Calculated properties

We ran HSE06 ΔSCF on r2SCAN+rVV10 geometries on a C atom (in C5H13AlO; bonded to 3 H and C; one of 2 alike) of reacted AlMe2(OiPr) (inserted into a surface Si-O bond) on dried amorphous SiO2, with strained, exposed Si and 1.4 free OH per nm² (coverage 0.69 per nm²) (remark: its lab check passed, but had no case like this; one small patch, and a learned potential made the glass; the surface is metastable, as it has a lower form; other products may be lower) and found that its EB(C 1s) (adsorbate-free surface E_vac = 0, calibrated to one experimental line) is 291.21 eV.